Simulation summary

[Stillinger-Weber (force field)] orthorhombic Zn₄HgCdS₂Te₄ [C222]: average volume per atom = 26.9 Å^3/atom
[PBEsol+D3] C3BrN [P21/m] (remark: doubtful): reciprocal of the direction-averaged inverse hole effective mass = 1.084 m0
[PET-MAD-S 1.6 (machine-learned potential)] chalcopyrite copper indium diselenide [I-42d], +1.6% uniaxial strain along [110], other dimensions held: E_strain = 1.804 meV/atom, uniaxial stress (tension positive) = 1.441 GPa
[LDA] rhombohedral LaH₂I [R-3m]: conduction-band effective mass = 1.78 m0